With r²SCAN, we obtain for Rb$_2$Pt(CO$_3$)$_2$ (C2/m) a minimum C–O interatomic distance of 1.24 Å, a minimum Pt–O interatomic distance of 2.03 Å and a minimum Rb–O interatomic distance of 2.86 Å.
Calculations on Na$_4$Y$_3$BiS$_8$ (R$\bar{3}$m) with r²SCAN yield a minimum Y–S interatomic distance of 2.76 Å, a minimum Bi–S interatomic distance of 2.81 Å and a minimum Na–S interatomic distance of 2.88 Å.